[G0W0 from r2SCAN] Zr3TaC4 [Pm-3m]: τe at 2 eV (G₀W₀) = 10.4 fs, hot-electron inelastic mean free path at 2 eV calculated with G0W0 = 7.8 nm, hot-electron inelastic mean free path at 5 eV calculated with G0W0 = 1.2 nm, hot-hole lifetime at 2 eV (G0W0) = 16.5 fs, G0W0 hole inelastic mean free path at 2 eV = 12.0 nm
[G0W0 from r2SCAN] Pd5Si3 [Amm2], start: r²SCAN: τe at 2 eV (G₀W₀) = 14.3 fs, hot-electron inelastic mean free path at 2 eV calculated with G0W0 = 7.5 nm, hot-hole lifetime at 2 eV (G0W0) = 17.1 fs, G0W0 hole inelastic mean free path at 2 eV = 3.9 nm, hot-electron inelastic mean free path at 5 eV calculated with G0W0 = 1.8 nm
[G0W0 from r2SCAN] MAX-phase Zr2GaC: τe at 2 eV (G₀W₀) = 8.7 fs, hot-electron inelastic mean free path at 2 eV calculated with G0W0 = 5.2 nm, hot-electron inelastic mean free path at 5 eV calculated with G0W0 = 0.8 nm, hot-hole lifetime at 2 eV (G0W0) = 6.4 fs, G0W0 hole inelastic mean free path at 2 eV = 2.0 nm
[G0W0 from r2SCAN] Zr2CN [P4/mmm]: τe at 2 eV (G₀W₀) = 10.0 fs, hot-electron inelastic mean free path at 2 eV calculated with G0W0 = 8.8 nm, hot-electron inelastic mean free path at 5 eV calculated with G0W0 = 1.3 nm, hot-hole lifetime at 2 eV (G0W0) = 17.3 fs, G0W0 hole inelastic mean free path at 2 eV = 10.2 nm
[G0W0 from r2SCAN] Pd4SbAs3 [P-6m2], start: r²SCAN: τe at 2 eV (G₀W₀) = 6.9 fs, hot-electron inelastic mean free path at 2 eV calculated with G0W0 = 4.1 nm, hot-hole lifetime at 2 eV (G0W0) = 9.5 fs, G0W0 hole inelastic mean free path at 2 eV = 4.2 nm, hot-electron inelastic mean free path at 5 eV calculated with G0W0 = 2.2 nm
[G0W0 from r2SCAN] Y2ZnS [Cmcm]: τe at 2 eV (G₀W₀) = 4.3 fs, hot-electron inelastic mean free path at 2 eV calculated with G0W0 = 2.1 nm, hot-electron inelastic mean free path at 5 eV calculated with G0W0 = 0.5 nm, hot-hole lifetime at 2 eV (G0W0) = 1.6 fs, G0W0 hole inelastic mean free path at 2 eV = 0.8 nm
[G0W0 from r2SCAN] Au4Cd3Zn [Cmmm]: τe at 2 eV (G₀W₀) = 20.5 fs, hot-electron inelastic mean free path at 2 eV calculated with G0W0 = 25.3 nm, hot-electron inelastic mean free path at 5 eV calculated with G0W0 = 4.9 nm, hot-hole lifetime at 2 eV (G0W0) = 14.4 fs, G0W0 hole inelastic mean free path at 2 eV = 16.7 nm
[G0W0 from r2SCAN] Cu7Ge [Pmn21], start: r²SCAN: τe at 2 eV (G₀W₀) = 12.3 fs, hot-electron inelastic mean free path at 2 eV calculated with G0W0 = 10.2 nm, hot-hole lifetime at 2 eV (G0W0) = 21.6 fs, G0W0 hole inelastic mean free path at 2 eV = 2.3 nm, hot-electron inelastic mean free path at 5 eV calculated with G0W0 = 2.4 nm
[G0W0 from r2SCAN] Ag3Au3In [R3], start: r²SCAN: τe at 2 eV (G₀W₀) = 15.0 fs, hot-electron inelastic mean free path at 2 eV calculated with G0W0 = 16.5 nm, hot-hole lifetime at 2 eV (G0W0) = 16.9 fs, G0W0 hole inelastic mean free path at 2 eV = 15.2 nm, hot-electron inelastic mean free path at 5 eV calculated with G0W0 = 3.6 nm
[G0W0 from r2SCAN] AuBi2 [P-3m1]: τe at 2 eV (G₀W₀) = 6.9 fs, hot-electron inelastic mean free path at 2 eV calculated with G0W0 = 8.7 nm, hot-electron inelastic mean free path at 5 eV calculated with G0W0 = 1.8 nm, hot-hole lifetime at 2 eV (G0W0) = 5.6 fs, G0W0 hole inelastic mean free path at 2 eV = 5.3 nm
[G0W0 from r2SCAN] Y4ON3 [Pm-3m]: τe at 2 eV (G₀W₀) = 5.0 fs, hot-electron inelastic mean free path at 2 eV calculated with G0W0 = 4.0 nm, hot-electron inelastic mean free path at 5 eV calculated with G0W0 = 0.9 nm, hot-hole lifetime at 2 eV (G0W0) = 30.6 fs, G0W0 hole inelastic mean free path at 2 eV = 10.6 nm
[G0W0 from r2SCAN] HfSe [P4/nmm]: τe at 2 eV (G₀W₀) = 4.4 fs, hot-electron inelastic mean free path at 2 eV calculated with G0W0 = 2.9 nm, hot-electron inelastic mean free path at 5 eV calculated with G0W0 = 0.9 nm, hot-hole lifetime at 2 eV (G0W0) = 5.4 fs, G0W0 hole inelastic mean free path at 2 eV = 1.3 nm
[G0W0 from r2SCAN] Bi2Sb [Imma], start: r²SCAN: τe at 2 eV (G₀W₀) = 11.3 fs, hot-electron inelastic mean free path at 2 eV calculated with G0W0 = 14.6 nm, hot-hole lifetime at 2 eV (G0W0) = 16.6 fs, G0W0 hole inelastic mean free path at 2 eV = 12.3 nm, hot-electron inelastic mean free path at 5 eV calculated with G0W0 = 2.0 nm
[G0W0 from r2SCAN] AuSn2 [P-3m1]: τe at 2 eV (G₀W₀) = 10.2 fs, hot-electron inelastic mean free path at 2 eV calculated with G0W0 = 13.8 nm, hot-electron inelastic mean free path at 5 eV calculated with G0W0 = 3.3 nm, hot-hole lifetime at 2 eV (G0W0) = 8.2 fs, G0W0 hole inelastic mean free path at 2 eV = 10.3 nm
[G0W0 from r2SCAN] AgAl3 [Pm-3m]: τe at 2 eV (G₀W₀) = 12.6 fs, hot-electron inelastic mean free path at 2 eV calculated with G0W0 = 17.1 nm, hot-electron inelastic mean free path at 5 eV calculated with G0W0 = 3.3 nm, hot-hole lifetime at 2 eV (G0W0) = 9.9 fs, G0W0 hole inelastic mean free path at 2 eV = 10.1 nm
[G0W0 from r2SCAN] Zn4Si [R-3m]: τe at 2 eV (G₀W₀) = 16.4 fs, hot-electron inelastic mean free path at 2 eV calculated with G0W0 = 23.6 nm, hot-electron inelastic mean free path at 5 eV calculated with G0W0 = 4.9 nm, hot-hole lifetime at 2 eV (G0W0) = 13.2 fs, G0W0 hole inelastic mean free path at 2 eV = 17.8 nm